Relaxed structures from a DFT study of C on N's site at the threading mixed (a+c) dislocation in AlN (P63mc)

They can include metastable forms and reference structures, such as a clean host or a free molecule. Learned potentials proposed many of the starting structures, and made any amorphous part.

The defect in the dipole's cell (Al336CN335, charge -1), relaxed in r2SCAN:
672
Lattice="18.421 -18.8895 1.8583 18.7425 18.8895 -2.6399 0 0 9.9566" pbc="T T T"
N 22.889 11.656 -1.551
N 16.704 11.744 -1.476
Al 27.489 7.236 -1.409
N 19.825 11.698 -1.432
N 15.29 14.507 -1.375
Al 25.936 9.855 -1.271
N 18.455 14.419 -1.257
N 21.547 14.375 -1.288
Al 24.434 7.21 -1.08
Al 13.499 9.946 -1.145
Al 26.069 4.582 -1.042
Al 15.11 7.205 -0.996
Al 22.872 9.873 -1.003
Al 24.457 12.52 -1.024
N 20.376 17.094 -0.983
N 17.29 17.152 -0.979
Al 18.258 7.215 -0.883
Al 21.366 7.203 -0.91
Al 16.652 9.922 -0.942
Al 19.783 9.896 -0.894
Al 15.135 12.66 -0.939
Al 27.893 2.035 -0.764
Al 16.835 4.515 -0.794
Al 19.959 4.518 -0.765
Al 23.038 4.521 -0.838
Al 18.294 12.601 -0.801
Al 21.4 12.569 -0.828
Al 34.483 0.98 -0.653
Al 31.404 1.249 -0.675
Al 24.85 1.852 -0.665
Al 18.684 1.818 -0.573
Al 21.772 1.819 -0.594
Al 16.941 15.334 -0.613
Al 20.057 15.282 -0.585
Al 29.574 -0.482 -0.513
Al 23.594 -0.879 -0.37
Al 26.666 -0.797 -0.373
N 31.87 4.675 -0.309
Al 18.89 18.008 -0.284
Al 25.467 -3.556 -0.093
Al 9.436 0.45 -0.071
Al 33.414 3.706 -0.099
N 30.394 -4.278 -0.006
N 7.098 4.412 -0.012
Al 28.654 -3.453 0.132
Al 6.546 0.771 0.053
Al 3.487 0.862 0.058
Al 27.198 -6.239 0.2
Al 13.178 -3.683 0.236
N 28.981 4.644 0.328
N 8.842 7.103 0.308
Al 5.429 3.532 0.388
N 10.38 4.269 0.486
N 27.438 7.251 0.471
N 10.418 9.924 0.469
Al 30.36 -6.124 0.558
N 8.713 -4.67 0.631
Al 8.619 3.436 0.606
N 25.896 9.88 0.613
Al 11.766 -6.374 0.708
Al 30.553 3.875 0.725
Al 7.192 6.213 0.701
N 11.969 7.119 0.66
N 7.168 -7.278 0.789
N 26.054 4.561 0.839
N 24.413 7.211 0.807
N 13.525 9.949 0.772
N 32.624 -1.587 0.897
Al 29.02 6.402 0.886
N 15.127 7.194 0.917
N 22.848 9.887 0.889
N 24.408 12.557 0.864
Al 10.256 -9.022 0.975
Al 10.269 -3.879 0.998
N 13.679 4.412 0.968
Al 10.361 6.128 1.048
N 18.269 7.209 1.021
N 21.365 7.201 0.986
Al 27.472 9.007 1.04
N 16.664 9.926 0.965
N 19.777 9.904 1.005
N 15.155 12.673 0.971
Al 32.216 -3.411 1.089
N 27.941 1.958 1.119
N 16.856 4.495 1.114
N 19.976 4.506 1.136
N 23.046 4.508 1.055
N 18.283 12.619 1.101
N 21.369 12.593 1.068
Al 8.742 -6.418 1.201
N 5.814 -4.579 1.162
N 31.425 1.385 1.221
N 24.876 1.826 1.234
Al 11.939 8.976 1.204
N 34.491 1.029 1.253
N 12.5 1.611 1.332
N 15.608 1.763 1.319
N 18.706 1.801 1.33
N 21.795 1.803 1.307
Al 25.983 6.348 1.31
N 20.009 15.314 1.316
N 16.904 15.355 1.292
N 29.552 -0.524 1.358
Al 27.624 3.748 1.393
Al 13.555 6.259 1.423
Al 24.407 8.985 1.37
Al 13.518 11.787 1.366
N 7.788 -1.974 1.497
N 20.531 -0.906 1.541
N 23.614 -0.897 1.53
N 26.675 -0.831 1.521
Al 12.156 3.441 1.543
Al 22.928 6.306 1.547
Al 15.075 9.024 1.464
Al 22.906 11.651 1.537
N 4.716 -1.842 1.6
N 11.318 -1.333 1.634
N 14.352 -0.994 1.638
N 17.443 -0.918 1.574
Al 34.251 -0.802 1.595
Al 24.618 3.633 1.647
Al 16.713 6.315 1.601
Al 19.838 6.311 1.638
Al 18.219 9.013 1.583
Al 21.33 8.989 1.553
Al 16.689 11.727 1.593
Al 19.823 11.687 1.647
N 18.845 18.044 1.614
N 19.2 -14.355 1.721
N 22.327 -14.405 1.709
Al 7.377 -3.754 1.726
N 22.355 -3.615 1.744
Al 31.313 -0.508 1.749
Al 15.321 3.582 1.722
Al 15.257 14.458 1.687
N 19.249 -3.612 1.759
N 25.493 -3.583 1.816
N 9.41 0.481 1.792
Al 18.452 3.613 1.781
Al 21.551 3.611 1.759
N 33.386 3.782 1.771
Al 18.433 14.392 1.816
Al 21.533 14.353 1.795
Al 18.831 -17.983 1.937
N 16.149 -14.274 1.878
N 20.932 -11.726 1.894
N 24.085 -11.736 1.927
N 20.944 -6.315 1.874
N 24.084 -6.307 1.925
N 16.173 -3.63 1.867
N 6.555 0.81 1.943
Al 23.379 0.918 1.948
Al 26.481 1 1.888
Al 29.582 1.391 1.917
N 17.833 -11.647 1.96
N 19.401 -8.975 1.978
N 22.587 -8.999 1.961
N 17.835 -6.299 1.961
Al 4.383 -3.649 1.975
N 28.678 -3.466 2.03
Al 14.127 0.834 2.013
N 3.506 0.889 1.957
Al 17.2 0.897 1.996
Al 20.287 0.905 1.982
Al 33.038 2.002 2.025
N 16.328 -8.977 2.126
N 25.715 -9.02 2.064
N 27.231 -6.252 2.11
N 13.151 -3.759 2.103
Al 17.273 17.117 2.096
Al 20.352 17.068 2.092
Al 20.73 -15.299 2.209
N 14.766 -11.609 2.241
N 14.774 -6.339 2.185
Al 19.024 -1.805 2.214
Al 22.11 -1.802 2.194
Al 25.204 -1.758 2.211
Al 28.297 -1.623 2.213
Al 11.17 0.521 2.179
Al 17.66 -15.262 2.288
Al 15.95 -1.824 2.287
Al 9.482 -1.487 2.332
Al 6.335 -1.023 2.277
Al 3.231 -0.929 2.329
N 5.456 3.564 2.296
Al 19.372 -12.587 2.444
Al 22.476 -12.624 2.422
Al 20.986 -9.902 2.436
N 13.261 -8.974 2.447
Al 20.823 -4.512 2.379
Al 23.947 -4.493 2.412
Al 12.9 -1.969 2.397
Al 19.405 -7.196 2.522
Al 22.518 -7.205 2.497
N 30.412 -6.128 2.481
Al 17.744 -4.505 2.456
N 8.637 3.434 2.496
N 30.415 3.707 2.495
Al 16.323 -12.534 2.632
Al 17.896 -9.878 2.61
Al 24.115 -9.925 2.557
Al 25.655 -7.191 2.609
N 11.713 -6.344 2.587
Al 27.125 -4.406 2.565
N 7.23 6.224 2.612
N 11.726 -11.599 2.665
Al 16.346 -7.203 2.689
Al 14.72 -4.552 2.654
Al 8.186 1.592 2.65
Al 5.105 1.74 2.655
Al 2.022 1.801 2.653
Al 27.251 -9.941 2.758
N 10.143 -3.665 2.769
Al 31.962 4.607 2.804
N 28.959 6.363 2.766
Al 14.84 -9.855 2.876
N 10.204 -8.998 2.856
Al 28.803 -7.114 2.874
N 27.423 8.981 2.923
Al 13.3 -12.484 3.034
Al 13.298 -7.21 3.009
N 32.167 -3.431 2.971
N 10.422 6.126 2.971
N 8.686 -6.366 3.08
Al 11.704 -4.556 3.102
Al 30.428 -4.293 3.078
Al 7.098 4.378 3.05
N 11.977 8.963 3.121
N 25.929 6.315 3.196
Al 11.79 -9.855 3.264
N 27.525 3.675 3.258
N 13.585 6.244 3.334
N 24.369 8.968 3.259
N 13.545 11.794 3.284
Al 10.264 -7.25 3.449
N 12.143 3.449 3.437
Al 29.094 4.62 3.445
N 22.888 6.282 3.441
Al 8.805 7.092 3.369
N 15.095 9.021 3.375
N 21.311 8.983 3.45
N 22.889 11.656 3.427
N 34.216 -0.768 3.487
N 24.553 3.594 3.539
N 16.711 6.301 3.507
N 19.815 6.295 3.538
N 18.218 9.012 3.486
Al 10.381 9.916 3.53
N 16.703 11.744 3.502
N 19.825 11.698 3.547
N 7.278 -3.671 3.591
N 31.292 -0.524 3.619
N 15.301 3.562 3.629
Al 10.418 4.298 3.57
Al 27.489 7.236 3.569
N 15.29 14.507 3.603
Al 8.833 -4.629 3.748
N 18.419 3.589 3.685
N 21.504 3.581 3.658
Al 11.947 7.128 3.72
Al 25.937 9.854 3.707
N 18.455 14.419 3.722
N 21.547 14.374 3.691
N 18.846 -17.954 3.839
N 23.331 0.883 3.85
N 26.432 0.956 3.79
N 29.536 1.331 3.807
Al 13.497 9.946 3.833
Al 7.218 -7.26 3.886
N 4.317 -3.607 3.867
N 14.101 0.8 3.909
N 17.165 0.866 3.896
N 20.244 0.875 3.883
N 33.023 2.05 3.905
Al 26.069 4.582 3.937
Al 24.434 7.21 3.898
Al 32.626 -1.653 3.968
Al 13.654 4.453 4.029
Al 15.11 7.205 3.982
Al 16.652 9.922 4.036
Al 22.872 9.873 3.976
Al 24.457 12.519 3.954
Al 15.134 12.659 4.039
N 20.376 17.092 3.995
N 17.289 17.151 3.999
N 20.746 -15.276 4.112
N 18.982 -1.833 4.114
N 22.073 -1.829 4.095
N 25.171 -1.795 4.112
N 28.258 -1.681 4.108
N 11.152 0.551 4.054
Al 23.037 4.521 4.141
Al 18.258 7.215 4.095
Al 21.366 7.203 4.068
Al 19.783 9.896 4.084
N 17.663 -15.233 4.183
N 15.908 -1.86 4.183
N 9.425 -1.385 4.235
N 6.278 -0.973 4.179
N 3.177 -0.888 4.229
Al 27.893 2.034 4.215
Al 16.835 4.515 4.184
Al 19.959 4.518 4.213
Al 18.294 12.601 4.177
Al 21.4 12.569 4.15
N 19.362 -12.569 4.338
N 22.499 -12.603 4.323
Al 5.828 -4.601 4.259
N 20.793 -4.523 4.281
N 23.932 -4.51 4.32
N 12.88 -2.023 4.276
Al 34.484 0.981 4.325
Al 31.404 1.249 4.304
Al 24.85 1.852 4.313
N 20.982 -9.892 4.368
N 19.383 -7.193 4.415
N 22.506 -7.201 4.398
N 17.701 -4.528 4.35
Al 12.501 1.676 4.402
Al 15.591 1.792 4.393
Al 18.684 1.818 4.406
Al 21.772 1.819 4.384
Al 16.941 15.333 4.365
Al 20.057 15.281 4.393
N 16.299 -12.514 4.52
N 17.869 -9.875 4.499
N 24.134 -9.927 4.461
N 25.668 -7.201 4.522
N 14.658 -4.585 4.539
N 27.126 -4.438 4.482
Al 29.574 -0.483 4.466
N 8.136 1.651 4.541
Al 17.364 -17.04 4.565
N 16.301 -7.214 4.578
Al 7.737 -2.047 4.595
Al 20.51 -0.892 4.618
Al 23.593 -0.879 4.609
Al 26.664 -0.799 4.606
N 1.977 1.835 4.552
N 5.064 1.78 4.553
N 27.284 -9.952 4.674
Al 4.686 -1.873 4.677
Al 11.289 -1.214 4.729
Al 14.341 -0.954 4.714
Al 17.428 -0.897 4.651
N 31.871 4.677 4.669
Al 18.89 18.006 4.694
Al 19.243 -14.37 4.804
Al 22.345 -14.415 4.785
N 14.798 -9.861 4.761
N 28.839 -7.131 4.792
Al 19.238 -3.6 4.838
Al 22.332 -3.602 4.818
N 13.251 -12.502 4.912
Al 20.949 -11.692 4.92
N 13.239 -7.235 4.893
Al 25.463 -3.561 4.886
Al 9.436 0.45 4.907
Al 33.416 3.707 4.879
Al 16.213 -14.308 4.97
Al 24.075 -11.744 5.003
Al 19.448 -8.991 5.009
Al 22.544 -9.016 4.983
Al 17.854 -6.297 5.045
Al 20.937 -6.306 4.959
Al 24.052 -6.304 4.998
N 11.619 -4.635 4.971
N 30.393 -4.279 4.972
Al 16.177 -3.609 4.952
Al 6.545 0.773 5.032
Al 3.487 0.863 5.036
N 7.098 4.415 4.966
Al 17.874 -11.657 5.054
N 11.74 -9.878 5.145
Al 25.676 -9.024 5.132
Al 28.652 -3.455 5.11
Al 16.376 -8.979 5.216
Al 27.193 -6.242 5.177
Al 13.18 -3.684 5.214
Al 14.828 -11.63 5.335
N 10.204 -7.281 5.329
Al 14.804 -6.323 5.278
N 28.981 4.645 5.306
N 8.841 7.104 5.287
Al 5.427 3.537 5.367
N 27.439 7.251 5.449
N 10.415 9.924 5.446
Al 13.315 -8.986 5.541
Al 30.358 -6.124 5.536
N 10.379 4.271 5.465
N 8.714 -4.672 5.608
Al 8.618 3.438 5.586
N 11.968 7.119 5.638
N 25.896 9.88 5.591
Al 11.769 -6.376 5.686
Al 30.553 3.877 5.703
Al 7.19 6.215 5.685
Al 11.791 -11.626 5.764
N 7.169 -7.278 5.767
N 26.054 4.561 5.817
N 24.413 7.211 5.785
N 13.524 9.949 5.75
N 24.409 12.556 5.842
N 32.623 -1.587 5.875
N 13.678 4.412 5.947
Al 29.02 6.403 5.864
N 15.127 7.194 5.895
N 16.663 9.926 5.943
N 22.848 9.887 5.867
N 15.155 12.673 5.949
Al 10.258 -9.023 5.953
Al 10.27 -3.882 5.976
N 23.046 4.508 6.033
Al 10.361 6.129 6.028
N 18.269 7.209 5.999
N 21.365 7.201 5.964
Al 27.473 9.007 6.018
N 19.777 9.904 5.983
N 21.369 12.593 6.046
N 5.814 -4.58 6.14
Al 32.216 -3.411 6.068
N 27.941 1.958 6.098
N 16.856 4.496 6.092
N 19.976 4.506 6.114
N 18.283 12.619 6.08
Al 8.743 -6.419 6.179
N 34.49 1.027 6.231
N 31.425 1.385 6.2
N 24.876 1.826 6.213
Al 11.938 8.977 6.182
N 29.551 -0.523 6.336
N 12.5 1.611 6.31
N 15.608 1.763 6.297
N 18.706 1.801 6.308
N 21.795 1.803 6.285
Al 25.983 6.348 6.288
Al 24.408 8.985 6.349
Al 13.517 11.787 6.345
N 20.009 15.314 6.294
N 16.904 15.355 6.27
Al 27.625 3.748 6.371
Al 13.555 6.259 6.401
Al 15.075 9.024 6.442
N 17.319 -17.002 6.462
N 7.789 -1.976 6.474
N 20.531 -0.906 6.519
N 23.613 -0.897 6.509
N 26.674 -0.832 6.499
Al 12.156 3.441 6.521
Al 22.928 6.306 6.525
Al 21.33 8.989 6.532
Al 22.906 11.651 6.516
N 4.717 -1.844 6.578
N 11.319 -1.333 6.613
N 14.353 -0.994 6.617
N 17.443 -0.917 6.553
Al 34.251 -0.803 6.573
Al 24.618 3.634 6.625
Al 16.713 6.315 6.579
Al 19.838 6.311 6.616
Al 18.219 9.013 6.561
Al 16.689 11.727 6.572
Al 19.823 11.687 6.625
N 18.845 18.043 6.592
N 22.324 -14.396 6.687
N 19.203 -14.346 6.698
Al 7.378 -3.756 6.703
N 19.25 -3.612 6.738
N 22.354 -3.616 6.723
Al 31.313 -0.509 6.727
Al 15.321 3.582 6.7
Al 21.551 3.611 6.737
N 33.386 3.782 6.749
Al 15.257 14.458 6.665
N 20.933 -11.697 6.807
N 16.175 -3.631 6.845
N 25.491 -3.585 6.793
N 9.411 0.48 6.77
Al 18.452 3.613 6.759
Al 18.433 14.391 6.795
Al 21.534 14.353 6.774
Al 18.831 -17.982 6.916
N 16.15 -14.27 6.856
N 24.083 -11.732 6.911
N 17.835 -11.643 6.945
N 19.418 -8.981 6.89
N 22.568 -9.007 6.872
N 17.84 -6.303 6.937
N 20.945 -6.314 6.859
N 24.079 -6.311 6.901
N 6.557 0.806 6.921
N 3.507 0.884 6.934
Al 23.379 0.918 6.926
Al 26.481 1 6.866
Al 29.583 1.393 6.895
N 25.707 -9.019 7.039
Al 4.384 -3.65 6.953
N 28.677 -3.466 7.008
Al 14.127 0.834 6.992
Al 17.2 0.896 6.974
Al 20.287 0.904 6.961
Al 33.038 2.002 7.003
N 16.339 -8.977 7.102
N 27.229 -6.252 7.087
N 13.152 -3.759 7.081
Al 17.273 17.117 7.074
Al 20.352 17.068 7.071
Al 20.729 -15.296 7.187
N 14.768 -11.608 7.22
N 14.776 -6.34 7.162
Al 19.024 -1.805 7.193
Al 22.11 -1.803 7.173
Al 25.203 -1.759 7.189
Al 28.297 -1.623 7.191
Al 11.17 0.521 7.157
Al 17.662 -15.258 7.266
Al 15.95 -1.825 7.265
Al 9.483 -1.489 7.31
Al 6.336 -1.026 7.254
Al 3.232 -0.932 7.307
N 5.46 3.554 7.273
Al 19.385 -12.573 7.424
Al 22.463 -12.608 7.401
N 13.266 -8.973 7.423
Al 17.745 -4.508 7.434
Al 20.823 -4.513 7.364
Al 23.946 -4.496 7.391
Al 12.9 -1.969 7.375
Al 20.986 -9.897 7.501
Al 24.097 -9.917 7.538
Al 19.409 -7.21 7.502
Al 22.515 -7.221 7.478
N 30.411 -6.128 7.459
Al 27.124 -4.407 7.543
N 8.637 3.434 7.475
N 30.415 3.707 7.473
Al 16.326 -12.531 7.616
N 11.727 -11.599 7.643
Al 17.916 -9.87 7.593
Al 25.653 -7.191 7.588
N 11.714 -6.344 7.565
Al 14.721 -4.552 7.632
Al 8.186 1.591 7.628
Al 5.107 1.734 7.631
Al 2.023 1.794 7.631
N 7.229 6.225 7.593
Al 27.246 -9.94 7.736
Al 16.349 -7.203 7.668
N 10.143 -3.665 7.746
N 28.958 6.363 7.744
N 10.205 -8.998 7.834
Al 31.962 4.606 7.782
N 8.873 8.938 7.794
Al 14.846 -9.854 7.854
Al 28.802 -7.114 7.852
N 32.167 -3.431 7.949
N 10.422 6.126 7.95
N 27.422 8.981 7.902
Al 13.301 -12.483 8.013
Al 13.3 -7.21 7.987
Al 7.096 4.378 8.027
N 8.687 -6.366 8.058
Al 11.705 -4.556 8.08
Al 30.428 -4.293 8.056
N 11.981 8.964 8.099
Al 11.793 -9.855 8.242
N 27.525 3.675 8.236
N 25.929 6.315 8.174
N 24.369 8.968 8.238
N 13.585 6.244 8.312
Al 8.805 7.093 8.346
N 13.547 11.794 8.262
Al 10.265 -7.25 8.427
N 12.143 3.449 8.415
Al 29.094 4.62 8.423
N 22.888 6.283 8.42
N 15.096 9.021 8.353
N 21.311 8.983 8.428
N 34.216 -0.769 8.465
N 24.553 3.594 8.517
Al 10.417 4.298 8.547
N 16.711 6.301 8.485
N 19.815 6.295 8.516
N 18.218 9.012 8.465
Al 10.386 9.916 8.509
N 7.279 -3.672 8.569
N 31.292 -0.524 8.598
N 15.301 3.562 8.607
N 21.505 3.581 8.636
Al 8.834 -4.629 8.726
N 18.419 3.589 8.663
Al 11.947 7.128 8.698
N 18.845 -17.957 8.817
N 4.318 -3.607 8.845
N 23.331 0.883 8.828
N 26.433 0.957 8.768
N 29.537 1.332 8.785
Al 7.218 -7.26 8.864
Al 32.626 -1.653 8.947
N 14.101 0.801 8.887
N 17.165 0.866 8.874
N 20.244 0.875 8.862
N 33.023 2.049 8.883
N 11.152 0.551 9.032
Al 13.654 4.453 9.007
N 20.747 -15.287 9.089
N 18.983 -1.832 9.093
N 22.073 -1.829 9.074
N 25.174 -1.791 9.09
N 28.259 -1.68 9.086
N 17.659 -15.24 9.16
Al 5.828 -4.602 9.237
N 15.907 -1.858 9.161
N 9.426 -1.386 9.214
N 6.278 -0.975 9.157
N 3.177 -0.889 9.208
N 19.36 -12.595 9.316
N 22.501 -12.631 9.3
N 17.695 -4.521 9.327
N 20.794 -4.523 9.263
N 23.939 -4.501 9.297
N 12.879 -2.022 9.254
C 20.982 -9.888 9.41
N 24.161 -9.914 9.443
N 19.358 -7.178 9.396
N 22.532 -7.183 9.379
Al 12.5 1.676 9.38
Al 15.591 1.792 9.371
Al 17.362 -17.044 9.543
N 16.299 -12.513 9.5
N 17.842 -9.862 9.483
N 25.678 -7.195 9.502
N 14.654 -4.583 9.517
N 27.129 -4.436 9.46
N 8.136 1.65 9.518
N 1.978 1.832 9.531
N 5.065 1.776 9.531
N 16.291 -7.208 9.558
Al 7.737 -2.048 9.573
Al 17.428 -0.897 9.629
Al 20.511 -0.892 9.596
N 14.786 -9.86 9.739
Al 4.686 -1.874 9.656
Al 11.289 -1.214 9.708
Al 14.34 -0.953 9.692
Al 19.241 -14.383 9.779
Al 22.348 -14.428 9.759
N 28.843 -7.13 9.771
Al 19.238 -3.602 9.815
Al 22.334 -3.604 9.796
Al 16.214 -14.308 9.947
N 13.25 -12.503 9.891
Al 20.949 -11.7 9.927
N 13.234 -7.234 9.872
Al 20.937 -6.321 9.926
N 11.617 -4.633 9.949
Al 16.174 -3.606 9.93
Al 17.884 -11.65 10.021
Al 24.063 -11.736 9.969
Al 19.438 -8.986 10.018
Al 22.552 -9.011 9.993
Al 17.844 -6.289 10.022
Al 24.063 -6.293 9.975
N 11.736 -9.878 10.123
Al 25.689 -9.02 10.108
Al 16.361 -8.975 10.193
Al 14.829 -11.628 10.312
N 10.202 -7.28 10.307
Al 14.798 -6.32 10.257
Al 13.309 -8.985 10.52
Al 11.79 -11.625 10.742
N 17.319 -17.004 11.441
